| Formula | Case | Functional | Remark | Result |
|---|---|---|---|---|
| amorphous HfO2 with 6.7 OH per nm² | reaction O-H* + Hf(MeCp)2Me2 → O-Hf(MeCp)2Me* + CH4 (Hf(MeCp)2Me2 = dimethylbis(methylcyclopentadienyl)hafnium) at a full inhibitor layer of aniline (bound by aniline + OH* → C6H6N* + H2O; 4.2 per nm²), 1.19 nm² cell | rev-vdW-DF2//r²SCAN+rVV10 | not checked against measurements; from a constrained structure, not a true saddle; one patch of a glass that a learned potential made | transition-state energy (relative to the separated reactants) 4.58 eV; shift of the transition-state energy by the inhibitor (inhibited less uninhibited surface, each at its best site) 4.86 eV |
| polar orthorhombic (Pca21) HfO2 with Y on 6.25% of the cation sites and compensating vacancies on 1.56% of the O sites | (111) thin film under 0% biaxial strain, one quasirandom Hf30Y2O63 supercell | r2SCAN | not checked against measurements | mean static permittivity (at fixed strain) 21.7; static permittivity normal to the film (at fixed strain) 21.5; mean optical permittivity 4.64; static permittivity along the long axis a (at fixed strain) 19.1; static permittivity along b (at fixed strain) 23.2; static permittivity along the polar axis c (at fixed strain) 22.8 |
| surface-hydroxylated alpha-Al2O3(0001) with bridged OH groups at an areal density of 15.3 nm⁻² | ordered monolayer of the silanetriol C11H26O4Si (O-H* + R-Si(OH)3 → O-Si(OH)2R* + H2O, R = 11-hydroxyundecyl), surface density 3.41 molecules per nm², 2 in each cell | rev-vdW-DF2 | this kind of calculation missed its lab check; such changes were mostly too negative; the silanes aren't cross-linked | change in work function on coating (the step in the vacuum level, with no band bending) 1.78 eV |
| Cl_O defect in a-In-Ga-Zn-O with a cation ratio of In:Ga:Zn = 1:3:2 | Fermi level at the conduction band edge, reference states ½Cl2 and ½O2, oxygen site with original nearest neighbors Ga (1.89 Å) and Zn (1.99, 1.99, 2.00 Å) | HISS | a learned potential made the glass; not checked against measurements; one site in one model; includes a lasting rearrangement of the glass | formation energy (charge +1) 2.57 eV |